Simulation summary

the magnesium cadmium chloride MgCd$_{2}$Cl$_{6}$ [#12] was studied in HSE06+D3(BJ), where its lowest optical phonon at the zone centre (negative if imaginary) equals 38.94 cm⁻¹. Within BEEF-vdW, WMo2Cr [F-43m] (-1.5% biaxial strain in the (001) plane) (remark: without LO-TO splitting) is found to have a top optical phonon of 269 cm⁻¹. Within r2SCAN+D3(BJ)-ATM, rhombohedral LaBiSc2O6 [R3] is found to have a hole mass (harmonic mean over directions) of 5.711 m_e. Within HSE06+BSE, the magnesium hafnium oxide MgHfO$_{3}$ [#161] (at the lattice parameters of MgTiO$_{3}$) is found to have a binding energy of the lowest direct exciton of 0.887 eV, an energy of the lowest bright exciton of 6.451 eV and a refractive index at 589 nm with excitons of 2.042. Within DFT (r2SCAN), In4AlPAs4 [I-4m2] (on the lattice of In4AlPSb4) is found to have a calculated band gap of 0.00 eV. CsK3H4 [I4/mmm] (+1.6% biaxial strain in the (001) plane) was studied in DFT (r2SCAN) (remark: without LO-TO splitting), where its top optical phonon equals 709 cm⁻¹. MgZr$_{3}$Pt$_{2}$AuAl$_{2}$ [#38] was studied in DFT-PBEsol, where its lowest optical phonon at the zone centre (negative if imaginary) equals 88.71 cm⁻¹. Ga2TeSe [P4mm] was studied in optB88-vdW, where its elastic constant C13 equals 20.27 GPa, its elastic constant C33 equals 45.80 GPa, its elastic constant C44 equals 10.54 GPa, its Poisson's ratio (Hill average) equals 0.314, its longitudinal speed of sound in a polycrystal equals 3.293 km/s and its transverse speed of sound in a polycrystal equals 1.716 km/s. Within PET-OMat-S (machine-learned potential), the silver manganese lead selenide Ag$_{2}$MnPbSe$_{4}$ [#121] is found to have an elastic constant C44 of 9.37 GPa, a Poisson's ratio (Hill average) of 0.443, a longitudinal speed of sound in a polycrystal of 2.941 km/s, a transverse speed of sound in a polycrystal of 0.939 km/s and an elastic Debye temperature of 104.7 K. LaYSbSe [#10] was studied in AM05, where its calculated band gap equals 0.00 eV. NaCl-type BaSe was studied in B3PW91, where its calculated band gap equals 3.22 eV. Experimentally, it has a band gap of 3.7 eV. Within DFT-PBEsol, intermetallic Ti$_{2}$V$_{3}$Ni [#166] is found to have a lowest optical phonon at the zone centre (negative if imaginary) of 154.0 cm⁻¹. Within hybrid DFT (HSE06), the zinc gallium tin nitride ZnGa$_{2}$SnN$_{4}$ [#82] is found to have a calculated band gap of 1.98 eV. the lithium aluminum niobium oxide LiAl$_{2}$NbO$_{6}$ [#146] was studied in MACE-MPA-0 (machine-learned potential), where its volume equals 9.9 Å³ per atom. Ca$_{4}$PCl$_{5}$ [#12] was studied in DD-RSH-CAM, where its calculated band gap equals 3.99 eV. Within DFT (r2SCAN), intermetallic Zr$_{2}$Hf$_{3}$Ir [#166] (at the lattice parameters of Zr$_{2}$Ti$_{3}$Ir) is found to have a resistivity times mean free path, ρλ (along c) of 13.08 10⁻¹⁶ Ω m². intermetallic CsMg$_{4}$Bi$_{3}$ [#123] was studied in hybrid DFT (HSE06), where its calculated band gap equals 1.17 eV. Within EAM (force field), CoPt8 [I4/mmm] is found to have a lowest optical phonon at the zone centre (negative if imaginary) of 82.08 cm⁻¹. Within rMGGAC, GeSiO$_{4}$ [#65] is found to have a calculated smallest direct gap of 4.163 eV. Within DFT (r2SCAN), the nickel molybdenum fluoride NiMoF$_{6}$ [#148] is found to have an energy of formation of -2.54 eV per atom. intermetallic Mg$_{2}$Sc$_{2}$Pt$_{3}$ [#166] was studied in hybrid DFT (HSE06) (remark: doubtful: it includes the strain energy of another functional's geometry), where its energy of formation equals -1.13 eV per atom. CuGaC$_{4}$P$_{4}$ [#215] was studied in DFT (r2SCAN), where its energy of formation equals 1.05 eV per atom. Within LAK, intermetallic TiTa$_{5}$Pt$_{2}$ [#115] is found to have a density of states within about 0.2 eV of the Fermi level of 0.737 states/eV per atom. intermetallic Mg$_{2}$AlSn [#139] was studied in HISS+SOC, where its volume equals 21.0 Å³ per atom. Within DFT-PBEsol, Ag$_{2}$HgGeS$_{3}$Se [#8] is found to have a bulk modulus of 58 GPa. rhombohedral graphite (C) [R-3m] (+2% uniaxial strain along [11-20]) was studied in rVV10 (remark: without LO-TO splitting), where its top optical phonon equals 1511 cm⁻¹. In experiments on unstrained C (diamond, Fd-3m), the highest zone-centre phonon is 1332 cm⁻¹ (single crystal, Raman). cotunnite-type CaF$_{2}$ was studied in DFT (r2SCAN), where its lowest optical phonon at the zone centre (negative if imaginary) equals 89.52 cm⁻¹. Within LAK, the mercury gallium sulfide HgGaS$_{2}$ [#140] (at the lattice parameters of InGaS$_{2}$) is found to have a density of states within about 0.2 eV of the Fermi level of 0.293 states/eV per atom. Within DFT-PBEsol, Yb3LuCo8 [P-4m2] is found to have an energy of formation of -0.15 eV per atom. Mg2Pt6B [Fm-3m] was studied in hybrid DFT (HSE06), where its energy of formation equals -0.80 eV per atom. GaAsO$_{3}$ [#160] was studied in DFT (r2SCAN), where its volume equals 12.5 Å³ per atom. Within HSEsol, Zn$_{4}$SeSPo$_{2}$ [#82] (remark: without LO-TO splitting) is found to have a top optical phonon of 292 cm⁻¹.